the (0001) ThRhAl surface (No. 189) was studied in RPBE, where its CO adsorption energy (RPBE) equals -1.91 eV. Within RPBE, the (02-21) Zr2Fe3Ir surface (No. 166) is found to have a CO adsorption energy (RPBE) of -2.203 eV. the (110) NbRh3Al2 surface (No. 123) was studied in RPBE, where its CO adsorption energy (RPBE) equals -1.96 eV. Pt3Si4 (No. 12) was studied in RPBE (remark: −0.55 eV and −0.55 eV on other faces), where its CO adsorption energy (RPBE) equals -1.00 eV. the (112) Cu4O3 surface (No. 141) was studied in RPBE (remark: relaxed again to a volume 9% larger than its try's), where its CO adsorption energy (RPBE) equals -1.11 eV. Within RPBE, the (100) Tm2PdGe surface (No. 11) is found to have a CO adsorption energy (RPBE) of -1.06 eV. the (110) TaW7 surface (No. 229) was studied in RPBE, where its CO adsorption energy (RPBE) equals -1.711 eV. The (131) surface of V3Mo2B6 (Cmmm) was studied in RPBE, where its CO adsorption energy (RPBE) equals -1.408 eV.